crystal & symmetry & system & method & remark & result \\
\hline
TiTaVNbO8 & Pmm2 & - & optB88-vdW & - & net magnetic moment μ 0.21 μB per atom \\
InAl3P3As & P1 & Ge_Al center (site 2 of 3), on 1 of 12 sublattice sites & BEEF-vdW & doubtful: it includes the strain energy of another functional's geometry & substitution energy 2.01 eV \\
ThNiPb & F-43m & (110) face, 9.3 Å thick film & TM & - & electron affinity 3.37 eV \\
Pt5Ag6 & - & slab cut parallel to the (100) plane, thickness ≈ 9 Å, indexed as {211} in the underlying cubic cell & HSE03 & doubtful & workfunction 5.24 eV \\
K3H2F & I4/mmm & Cl substituting for F, 1 in 9 & HSE06 & - & computed widest gap in the density of states around E_F 5.040 eV; computed occupied-unoccupied gap 5.040 eV \\
copper sesquioxide & Fdd2 & Pd_Cu center, on 1 of 12 sublattice sites & r2SCAN & doubtful & substitution energy 0.68 eV \\
Ba3Pd7In2 & C2/m & Zn_In center, on 1 of 6 sublattice sites & AM05 & - & electronic DOS in a window of about ±0.4 eV centered on the Fermi energy 0.413 states/eV per atom \\
In4SbAs3Sn4S4 & R3m & - & r2SCAN & - & mass per unit volume 5.164 g/cm³; average nearest-neighbour interatomic distance 2.660 Å; lattice parameter a 9.389 Å; unit cell dimension c 17.80 Å; average distance from Sb to its 4 nearest neighbors 2.878 Å; average distance from As to its 4 nearest neighbors 2.749 Å \\
ordered In0.5Ga0.5O & R-3m & (11-20) face, 6.0 Å thick film & r2SCAN & - & electron affinity 4.35 eV \\
NiCuAl3 & - & slab cut parallel to the (11-20) plane, thickness of about 8 Å, with substitution of the outermost Al by In & r2SCAN & doubtful & electronic DOS in a window of about ±0.2 eV centered on the Fermi energy 0.518 states/eV per atom \\
Sc3CAs & Cmcm & La_Sc center (14-fold site), x_La = 16.7% & r2SCAN & - & electronic DOS in a window of about ±0.4 eV centered on the Fermi energy 0.733 states/eV per atom \\
Ru3ZnSi2 & P4/mmm & - & PBEsol & - & K_0 241 GPa \\
CaAuBiSe3 & P21/m & (010) face, 6.0 Å thick film & HSEsol & - & IP 5.54 eV \\
FeBi2HfO6 & P21/c & (010) face, 9.0 Å thick film & HSE06 & - & IP 5.73 eV \\
AgZnGaTe3 & Cm & (010) face, 10.8 Å thick film & PBEsol+D3(BJ) & - & IP 5.15 eV \\
L12 VRh3 & - & Ti_V center, on 1 of 8 sublattice sites & HSE06 & - & substitution energy -1.33 eV \\